non-crystalline Ga-Zn oxide of metal composition Ga:Zn = 1:2, O atom (bonded to 2 Ga and 2 Zn at 1.88 to 2.08 Å), quenched sample no. 6, free of defects by r2SCAN meta-GGA (remark: such values missed their lab check; a learned potential made the glass) → nuclear quadrupole coupling constant C_Q of ¹⁷O -2.21 MHz, asymmetry parameter of the nuclear quadrupole interaction 0.83
Ge (Fd-3m), Cu on Ge's site at the perfect screw dislocation, Burgers vector 1/2⟨110⟩, line along ⟨110⟩, core structure: glide set, reconstructed with a double period, one defect per 16.1 Å of line by HSE06 on r²SCAN geometries (remark: the same calculation in r2SCAN missed its lab check in Si; an electronic state is unsure) → binding energy to the dislocation (positive = attractive) at a Fermi level 0.17 eV above the VBM 1.23 eV, binding energy to the dislocation (positive = attractive) at a Fermi level 0.42 eV above the VBM 1.17 eV
IrCl(CO)3 adsorbed on Ir(111) precovered with 6.8 Cl per nm², 1.03 nm² cell by rev-vdW-DF2 (remark: this method missed its lab check on clean surfaces) → Ead (negative = bound) -1.72 eV
the aqueous cleavage of the Si-N bond of Si(NH2)2-NH in the ring Si(NH2)2NH(SiH2NH)3 (a cluster model of silicon nitride) by HF2⁻, 3 further explicit waters, etchant at 1 mol/L, associative path by LC-ωPBE-D3(BJ)/SMD//B3LYP-D4 (remark: this method missed its lab check; probably overstates the barrier, as another protonated group would leave first; ωB97M-V's Si-N barriers are far below those from measured etch rates) → Gibbs free energy barrier at 25 °C (largest rise from the reactants or any preceding minimum) 59.5 kJ mol⁻¹, base-10 logarithm of the per-bond Eyring rate in s⁻¹ at 25 °C and an etchant concentration of 1 mol L⁻¹ 2.4
alpha-quartz silicon(IV) oxide, (Hf_Si–Hf_Si) defect complex, charge state -1, total spin 1/2, approximate point group C1 by PBEsol on HSE06 geometries → integrated spin density summed over all Hf sites 0.60 electrons, integrated spin density summed over all O sites 0.38 electrons, integrated spin density summed over all Si sites 0.02 electrons
F-terminated Si₀.₅Ge₀.₅(100)-(2×1) with one F per dimer atom, etch step F2(g) → F (on a further Si and a further Ge) + F (on a further Si), with the surface's Si-Ge parted (the first reaction of F2 near the Si-Ge dimer bond of (*GeF)(*Si)2SiF), near the site: one Ge that starts bonded to F at 1.75, Si at 2.40, Si at 2.47 and Ge at 2.44 Å, 1.22 nm² cell by RPBE//r²SCAN+rVV10 (remark: not checked against measurements; one random arrangement of the alloy) → initial-state adsorption energy Ead (negative for binding) 0.27 eV, reaction energy ΔEr (product relative to isolated reactants) -4.70 eV
gallium monoarsenide (GaAs), (Ga_As–Hᵢ) defect complex, charge 0, spin 1/2, about Cs symmetry, nucleus: Ga with 4 As at 2.45 to 2.47 Å, 6.22 Å from the atom with the most spin, mean of 2 alike by HSE06 hybrid DFT → net spin within the atom's Voronoi cell 0.017 electrons, s-orbital spin population in the atom's PAW sphere 0.002 electrons, local p-channel spin population (PAW-sphere projection) 0.012 electrons, d contribution to the site's PAW-sphere spin magnetisation 0.003 electrons
gallium mononitride (GaN), (Sn_Ga–V_N) defect complex, lowest-energy structure taken separately for each charge by HSE06 hybrid DFT (remark: not checked against measurements) → change in defect formation energy at -1.5% volumetric strain under hydrostatic deformation, charge state 0 75 meV, change in defect formation energy at +1.5% volumetric strain under hydrostatic deformation, charge state 0 -84 meV, ΔE_form (-2% biaxial strain, (001) plane, q = 0) 70 meV, ΔE_form (+2% biaxial strain, (001) plane, q = 0) -183 meV, strain-induced shift in formation energy for the lowest-energy defect orientation, uniaxial stress along [100], -1% strain, q = 0 -69 meV, strain-induced shift in formation energy for the lowest-energy defect orientation, uniaxial stress along [100], +1% strain, q = 0 -74 meV
aluminium nitride (AlN), Ru_Al, charge 0, spin 1/2, about C1 symmetry, nucleus: N with 3 Al at 1.84 to 1.88 Å and 1 Ru at 2.02 Å, 2.02 Å from the atom with the most spin, the lower in isotropic coupling's size of 2 such by DD-PBE0 on HSE06 geometries → ¹⁴N isotropic hyperfine coupling constant 5.98 MHz, axial part b of the ¹⁴N hyperfine interaction (A∥ = a_iso + 2b) 4.20 MHz, ¹⁴N quadrupole coupling constant e²qQ/h 1.66 MHz, net spin within the atom's Voronoi cell 0.065 electrons
hydrogen-terminated silicon (100)-(2×1) with one hydrogen atom at each end of every dimer, band of the bend of SiH bonded to three Si (10 modes per cell) at the reacting site before the step Si-H* + Ir(acac)3 → Si-Ir(acac)2* + Hacac, 1.2 nm² supercell by DFT (PBEsol) → intensity-weighted centroid of the harmonic frequencies 585 cm-1
monoclinic HfO₂(001) after amination, with bridge-bonded NH₂ at 3.8 nm⁻² and bridge-bonded OH at 3.8 nm⁻², O atom (in C7H5CoO2; bonded to C, and to 2 Hf of the surface) of reacted CoCp(CO)2 (turned into C7H7CoNO2 (with NH2 from the slab, on Hf)), surface concentration Γ = 0.95 nm⁻² by HSE06 ΔSCF on r²SCAN+rVV10 geometries (remark: not checked against measurements; the surface is metastable, as it has a lower form; other products may be lower; less sure, as electrons probably drifted into a level that the hole pulls down) → core-level O 1s binding-energy shift (relative to O bonded to C in gaseous CoCp(CO)2) -2.76 eV
reaction RuO(EtCp)* → Ru(EtCp)* + O* on Ru(10-15) precovered with 11.8 O per nm², 1.35 nm² surface supercell by harmonic transition-state theory on optB88-vdW//rev-vdW-DF2 (remark: the same calculation in rev-vdW-DF2 missed its lab check on clean surfaces' barriers; the layer rearranges into a higher form than its reference, and a lower one may exist; the search may have missed a lower arrangement of the layer; may be too fast, as any rise to the separated fragments isn't counted) → log10 of the forward rate constant in s⁻¹ at 200 °C 2.7, log10 of the forward rate constant in s⁻¹ at 300 °C 4.5, log10 of the forward rate constant in s⁻¹ at 400 °C 5.7
gaseous CrBr, name: chromium monobromide by G0W0@ωB97X-D3(BJ)//ωB97X-D3(BJ) (remark: not checked against measurements) → vertical ionization energy from occupied level 7 (counted from the HOMO, degenerate levels as one) 10.7 eV, vertical ionization energy from occupied level 8 (counted from the HOMO, degenerate levels as one) 22.1 eV
InGaZnO₄ in a low-density amorphous state at 5.53 g/cm³, In atom (bonded to 5 O; 3.88 Å from the defect) at an O vacancy with one H 4.3 Å away (charge +1; as H on metal; the missing O was bonded to 3 Ga and 1 Zn; the metals nearest to the vacant site are Ga at 2.1 Å, Zn at 2.2 Å, Ga at 2.4 Å, Ga at 2.5 Å and Ga at 3.1 Å) by r2SCAN meta-GGA (remark: such values missed their lab check, which had only other elements; a learned potential made the glass; the structure isn't a minimum in HSE06) → C_Q (e²qQ/h) of ¹¹⁵In 71 MHz, asymmetry parameter of the nuclear quadrupole interaction 0.56
β-trisilicon tetranitride, Tc_Si, total spin moment of 1 μB in the -2 charge state and 0 μB in the -3 charge state, with a metastable structure in the -3 charge state by DD-r²SCAN (remark: one charge is never the lowest (negative U); a lower electronic state was found; such values missed their lab check) → E_abs for electron photoemission to the conduction band from q = -3 (vertical) 1.55 eV, vertical luminescence energy for valence-band hole capture, initial defect charge -3 5.40 eV
NbN (P-6m2), Cl migration by the interstitial mechanism, at rest Cl takes a site of N and pushes that atom out by PBEsol on rescaled r²SCAN geometries (remark: not checked against measurements; the small cell strains the interstitial, raising its energy; the small cell strains the saddle, raising its energy; a lower path may have been missed; reaching this path from the most stable site may cost more) → migration energy Em along [001] excluding zero-point energy 3.28 eV, Em along [001] (incl. r2SCAN ZPE) 3.27 eV